First-principles data

amorphous mixed oxide of indium, gallium and zinc in the atomic proportions 5:1:3, H atom (neighbours In at 1.84 Å (which has 4 O), In at 1.89 Å (5 O); nearest O at 2.56 and 2.75 Å) at an O vacancy holding one H (charge -1; as H on metal; the missing O was bonded to 2 In, 1 Ga and 1 Zn; nearest metals In at 1.8 Å, In at 1.9 Å, In at 2.7 Å, In at 3.3 Å and Ga at 3.6 Å)
functional: HSE06 on r2SCAN geometries
remark: such values missed their lab check, which had only other elements; a learned potential made the glass; it may ionize in a larger cell; metals trap two of the electrons, and in HSE06 such forms are almost never as stable as charge +1
quadrupolar coupling C_Q(²H): 0.079 MHz
electric field gradient asymmetry parameter: 0.09

Mo adatom on Pd(2 ML)/Mo(110), pseudomorphic
functional: r2SCAN+rVV10
remark: this method missed its lab check on metal adatoms; a lower site may have been missed; the added element's arrangement is assumed; one such structure, met by chance
adsorption energy referenced to the free atom, for the incorporated or reconstructed state: -4.730 eV

otherwise H-covered Si(110), reaction GeCl4(g) → GeCl3* + Cl* (dissociative adsorption) at two bonded surface atoms (bare Si and bare Si), 1.25 nm² cell
functional: transition-state theory on HSE06-D3(BJ)//r2SCAN+rVV10 with a CCSD(T) cluster correction
remark: r2SCAN+rVV10 missed its lab check on barriers
log10 of the reaction rate per free site in s⁻¹ from the gas at 1 Torr and 400 °C: 2.6
log10 of the reaction rate per free site in s⁻¹ from the gas at 1 Torr and 600 °C: 2.4
log10 of the reaction rate per free site in s⁻¹ from the gas at 1 Torr and 800 °C: 2.3
log10 of the reaction rate per free site in s⁻¹ from the gas at 1 Torr and 1000 °C: 2.3
log10 of the surface reaction rate constant in s⁻¹, starting from the adsorbed state, at 400 °C: 10.5
log10 of the surface reaction rate constant in s⁻¹, starting from the adsorbed state, at 600 °C: 10.9

SiO₂ on the {0001} faces of 4H-SiC, Si atom (bonded to 1 O at 1.69 Å, 1 H at 1.72 Å and 3 C at 1.90 to 1.91 Å; bonded to the added H; 0.8 Å into the 4H-SiC from the interface at the Si face (0001) of 4H-SiC) at interstitial H (charge -1; 2.5 Å into the 4H-SiC from the interface at the Si face (0001) of 4H-SiC) in a stack
functional: r2SCAN ΔSCF on HSE06 geometries
remark: atoms' shifts narrowly missed their lab check; one small model of the interface; the frozen core made Si's shifts 12% too large in test molecules
Si 2p binding energy shift with respect to the same atom without the defect: -0.83 eV

N-segregated Ru(0001)/3C-SiC(111) coincidence interface, Si-terminated, one solute atom per 0.76 nm², matched at 4:3 surface cells, rotated by 30°, SiC strained by 1.4% and 1.4%
functional: PBEsol
remark: the same calculation in r2SCAN missed its lab check; an idealized interface, with no sites tried inside the SiC
Rice-Wang change in cleavage work per impurity atom (negative when embrittling), impurity left on the Ru side of the cleaved interface: -1.39 eV

neutral Cr atom interacting with a neutral Tl atom in vacuum, lowest electronic state found, spin-unrestricted
functional: scalar-relativistic ωB97M-V
remark: unlike r2SCAN's
N↑ − N↓ at 1.1 Å separation: 1
N↑ − N↓ at 1.2 Å separation: 3
N↑ − N↓ at 1.6 Å separation: 3

the gas-phase reaction Ge2H6 + HF → GeH2(GeH3)F + H2
functional: ωB97M(2)//PBE0-D3(BJ)
reaction enthalpy ΔH_r at T = 298 K: -35.9 kJ mol⁻¹

rearranged ZrH₃Cl⁺ → ZrH₂Cl⁺ + H (gas phase)
functional: ωB97M-V//ωB97X-D3(BJ)
remark: not checked against measurements
dissociation energy D_0: 2.25 eV

loss of one O atom from adsorbed RuO₂ to the Ru(101̄1) surface, leaving RuO* and O*
functional: rev-vdW-DF2
remark: this method missed its lab check
activation energy from the adsorbed reactant: 0.71 eV
TS energy vs. gas-phase reactant: -5.55 eV

gaseous GaF2, name: gallium difluoride
functional: binary-encounter-Bethe (BEB) theory on Hartree-Fock orbitals with an ωB97M-V threshold
remark: not checked against measurements
σ_ion (total, electron impact, 100 eV): 4.58 Å²
σ_ion (total, electron impact, 200 eV): 4.28 Å²
σ_ion (total, electron impact, 500 eV): 2.97 Å²
σ_ion (total, electron impact, 1000 eV): 1.96 Å²

neutral Mn atom interacting with a neutral Y atom in vacuum, lowest electronic state found, the interaction energy over the bare nuclei's repulsion
functional: scalar-relativistic r2SCAN
remark: not checked against measurements
interatomic screening function at 2 Å separation: -5.9e-05
interatomic screening function at 2.2 Å separation: -0.000112

surface-fluorinated monoclinic ZrO₂(1̄11) (F coverage: 18.0 atoms/nm²), reaction Zr(C2H5)* + F* + C2H6(g) → Zr(C2H5)2* + HF(g) at a top Zr atom (originally bonded to already come out onto the surface, 6.4 Å from its site, and has 6 F), in a rebuilt form of the surface, 1.33 nm² cell
functional: r2SCAN+rVV10
remark: not checked against measurements; includes a rearrangement of the surface; the surface has many rebuilt forms, and lower ones may exist; the surface is metastable, as it has a lower form
ΔE_uptake of the ligand: 2.70 eV

an adlayer of CN on Si-terminated tetragonal MoSi2(112), 1.24 nm² cell
functional: r2SCAN+rVV10//rev-vdW-DF2
remark: not checked against measurements; the surface itself rearranges; at best metastable in rev-vdW-DF2; may be far too high, as forms that rebuild the surface were set aside
average formation energy ΔE_form per adsorbed species at 14.5 adsorbates/nm², with gaseous CH₄, NH₃ and H₂ as references: 3.20 eV

clean Si-Co-Si trilayer-terminated CoSi₂(111), surface Si atom (bonded to 4 Co; 2.9 Å below the surface's top heavy atom; one of 9 alike)
functional: r2SCAN on r2SCAN+rVV10 geometries
ground-state q_Bader(Si): 0.67 e
Bader charge of Si with the core hole (hole charge included): -0.37 e

wurtzite GaN, As substituting for N next to P substituting for N, charge 0
functional: r2SCAN
Bader charge on a single Ga atom at 1.5 Å from the defect centre: 1.21 e
average Bader charge of 2 Ga atoms 2.7 Å from the defect center: 1.44 e
average Bader charge of 2 Ga atoms 2.8 Å from the defect center: 1.43 e
Bader charge on a single N atom at 3.6 Å from the defect centre: -1.61 e
average Bader charge of 2 Ga atoms 3.6 Å from the defect center: 1.63 e
average Bader charge of 2 Ga atoms 3.7 Å from the defect center: 1.42 e

wurtzite GaN with La on 8.33% of the cation sites, (0001) film at 0% biaxial strain, one quasi-random Ga44La4N48 cell
functional: r2SCAN+rVV10
ECN of Ga: 4.0
average bond length of Ga: 1.956 angstrom
ECN of La: 4.1
average bond length of La: 2.326 angstrom
ECN of N: 3.8
average bond length of N: 1.961 angstrom

amorphous In-Ga-Zn oxide (In:Ga:Zn = 4:2:3), hydroxyl's O at interstitial H (charge +1)
functional: r2SCAN
remark: such values missed their lab check; a learned potential made the glass; some sites aren't minima in HSE06; some sites include a lasting rearrangement of the glass
¹⁷O C_Q magnitude (mean of 23 sites): 5.21 MHz
minimum magnitude of the ¹⁷O quadrupolar coupling constant C_Q over 23 sites: 3.26 MHz
maximum absolute nuclear quadrupole coupling constant C_Q of oxygen-17 among 23 sites: 6.70 MHz
1σ scatter of absolute ¹⁷O C_Q values over 23 sites: 1.07 MHz
absolute value of C_Q(¹⁷O), averaged over the 6 sites with 2 In + 1 Zn coordination: 4.79 MHz
size of the quadrupole coupling C_Q of ¹⁷O (mean over the 3 sites where it's bonded to 3 In): 5.85 MHz

β-Si3N4(0001) with 6.0 NH2 and 6.0 NH per nm², Cl atom (in BCl2H5HfN3; bonded to B; one of 2 alike) of the adsorbed product of the step Hf-N-H* + BCl3 → Hf-N-BCl2* + HCl (earlier: HfCl4 binds at N-H and loses Cl as HCl, then NH3 replaces the grafted group's Cl with NH2, releasing HCl (three times)), coverage 0.67 per nm²
functional: PBEsol ΔSCF on r2SCAN+rVV10 geometries
remark: its lab check passed, but had no case like this; the product may have lower forms
Cl 2p3/2 XPS binding energy referred to the vacuum level of the surface before adsorption and calibrated to a single measured peak: 202.26 eV

otherwise H-terminated Si(110), reaction SiH2CH3* + H* → SiH2* + CH4(g) (elimination from an adsorbed fragment; the group's CH3 leaves with the other site's H) at two bonded surface atoms (Ge-SiH2CH3 and Ge-H), 1.25 nm² cell
functional: r2SCAN+rVV10
zero-point correction to the activation barrier (from the start of the path): -0.09 eV

amorphous mixed oxide of indium, gallium and zinc in the atomic proportions 1:1:4, O atom (bonded to 1 Ga and 3 Zn at 1.87 to 2.06 Å), defect-free, quenched sample 2
functional: r2SCAN
remark: such values missed their lab check; a learned potential made the glass
¹⁷O quadrupolar coupling constant C_Q: -2.78 MHz
electric field gradient asymmetry parameter: 0.50

ferroelectric Pca2_1 Hf₀.₅Zr₀.₅O₂(001) film sandwiched between W(110) electrodes under short-circuit conditions, 8 cation planes thick, ordered alloy, bcc W strained to fit the film, abrupt single-domain model, polarization counted from cubic fluorite, with 1/2 H added for each outermost cation at its top interface, polarized toward the top interface
functional: PBEsol with a finer k-mesh on r2SCAN+rVV10 geometries
remark: not checked against measurements; includes any change in the interface's reconstruction
energy change from the stoichiometric interface (relative to H2 at 0 K, uncorrected): -0.71 eV per H added

InGaZnO₄ in the amorphous phase, Zn atom (bonded to 4 O; 3.16 Å from the defect) at interstitial H (charge -1; as a hydroxyl; nearest metals Zn at 2.4 Å, Ga at 2.5 Å, Ga at 2.5 Å, In at 2.7 Å and Zn at 3.2 Å)
functional: LAK on r2SCAN geometries
remark: such values missed their lab check; a learned potential made the glass; metals trap two of the electrons, and in HSE06 such forms are almost never as stable as charge +1; includes a lasting rearrangement of the glass
electric quadrupole interaction constant C_Q(⁶⁷Zn): -33.2 MHz

gas-phase reaction P(OH) → P + OH
functional: PBE0-D3(BJ)
P-O bond distance to the departing ligand in the reactant complex: 1.636 angstrom
overall Wiberg-Mayer bond order between the leaving ligand and the rest of the complex: 1.07
relaxed force constant of the bond that breaks: 454 N/m
net Bader charge on the leaving group in the reactant: -0.74 e
vertical bond dissociation energy, electronic energy only: 375 kJ mol⁻¹

gas-phase reaction InH2(OSiMe3) → InH + SiMe3(OH)
functional: CCSD(T)//PBE0-D3(BJ)
remark: not checked against measurements
reaction enthalpy ΔH_r at T = 298 K: 50.0 kJ mol⁻¹